First-principles data

Calculations on an O atom (neighbours Zn at 1.94 Å (which has 3 O), Zn at 2.06 Å (3 O), In at 2.20 Å (5 O), In at 2.21 Å (5 O); 2.78 Å from the defect) at an O vacancy (charge +2; the missing O was bonded to 1 In and 3 Zn; nearest metals In at 2.0 Å, Zn at 2.0 Å, Zn at 2.3 Å, Zn at 3.1 Å and Zn at 3.2 Å) in low-density amorphous InGaZnO₄ (4.75 g/cm³) with r²SCAN with a full core hole (remark: such values missed their lab check; a learned potential made the glass) yield a shift in the O K-edge absorption threshold with respect to the same atom without the defect of 0.26 eV and an O K-edge XAS centroid shift vs. the same atom in the defect-free structure of 0.09 eV.